| Compound | Space group | Case | Theory | EA [eV] |
|---|---|---|---|---|
| Hg2Zn3Se4Te(010) surface | Imm2 | 8.4 Å thin film | GAM | 4.2 |